Crystal	Space group	System	Functional	Lowest zone-centre optic mode frequency (negative when imaginary) [cm-1]
lonsdaleite germanium	-	-	r²SCAN	56.01
trigonal Au₂LiNaTe₂	P3̄m1, trigonal	-	PET-OMat-S (machine-learned potential)	-70.28
rhombohedral ScGaIn₃N₅	R3m, rhombohedral	-	PET-OMat-S (machine-learned potential)	55.93
fluorite-type CoSi2	Fm-3m	+0.5% uniaxial strain along [111]	r²SCAN	336.7
trigonal Cu₂AgAl	P3̄m1, trigonal	-	PET-OMat-S (machine-learned potential)	67.55
WSSe	P-3m1	+1.2% uniaxial strain along [1-100]	PBE+D3(BJ)	27.21
trigonal ZrSi₂C₃	P3m1, trigonal	-	PET-MAD-S 1.6 (machine-learned potential)	34.71
B2NP	P3m1	-	PET-OMat-S (machine-learned potential)	269.6
C15 Mo₂Zr	Fd3̄m, cubic	(001) biaxial strain, ε_∥ = +1.6%, ε_⊥ = 0	EAM (force field)	120.0
MoP	P-6m2	-	SevenNet-0 (machine-learned potential)	262.1
GaAlSb2	R3m	+1.5% biaxial strain in the (0001) plane	PBE	45.84
trigonal InB₃N₄	P3m1, trigonal	-	PBEsol	111.6
rhombohedral Mg₂PI	R3m, rhombohedral	-	PBE+D3	52.25
tetragonal tantalum phosphide	I4₁md, tetragonal	uniaxial strain ε = -0.8% along [100]	PBEsol	143.8
In2Ga2AlAs5	R3m	-	PET-OMat-S (machine-learned potential)	33.34
tetragonal NbRuSr₂O₆	I4/m, tetragonal	-	MACE-MPA-0 (machine-learned potential)	-45.01